MnFeSe2 [P-4m2] by PBE -> DOS near EF (about ±0.2 eV) 0.630 states/eV per atom, average Fermi velocity 3.118 10⁵ m/s, degree of spin polarisation around EF 18.93 %, maximum spin magnetic moment on a single atom 2.040 μB